Simulation summary

| compound | symmetry | functional | result |
|---|---|---|---|
| ScY2LaAs4 | P2/m, no. 10 | r²SCAN+rVV10 | maximum ρλ over the transport axes 131 ×10⁻¹⁶ Ω m² |
| Sn2NiLa5 | Pbam, no. 55 | DFT (r2SCAN) | maximum ρλ over the transport axes 95.4 ×10⁻¹⁶ Ω m² |
| Mn2NiCuN | P4/mmm | DFT (r2SCAN) | maximum ρλ over the transport axes 85.1 ×10⁻¹⁶ Ω m² |
| Mn3Fe | Pmm2 | DFT (r2SCAN) | maximum ρλ over the transport axes 42.5 ×10⁻¹⁶ Ω m² |
| Ga2In4Ca | P4/nbm, no. 125 | DFT (r2SCAN) | maximum ρλ over the transport axes 35.9 ×10⁻¹⁶ Ω m² |
| Cu4MgLa2Si3 | P-4m2, no. 115 | DFT (r2SCAN) | maximum ρλ over the transport axes 24.8 ×10⁻¹⁶ Ω m² |
| InNi6Mn | P4/mmm, no. 123 | DFT (r2SCAN) | maximum ρλ over the transport axes 11.0 ×10⁻¹⁶ Ω m²; spin polarisation of the current 55 % |
| SnGa3Ag4Ca2 | P-4m2, no. 115 | DFT (r2SCAN) | maximum ρλ over the transport axes 41.0 ×10⁻¹⁶ Ω m² |
| PtSrAs | I41md, no. 109 | DFT (r2SCAN) | maximum ρλ over the transport axes 29.3 ×10⁻¹⁶ Ω m² |
| Ir3HfSc2 | Cmmm, no. 65 | DFT (r2SCAN) | maximum ρλ over the transport axes 43.9 ×10⁻¹⁶ Ω m² |
| ordered Ba0.5Sr0.5RhSi | P4mm, no. 99 | r²SCAN+rVV10 | maximum ρλ over the transport axes 30.4 ×10⁻¹⁶ Ω m² |
| TaZr2Te6 | C2/m, no. 12 | r²SCAN+rVV10 | maximum ρλ over the transport axes 166 ×10⁻¹⁶ Ω m² |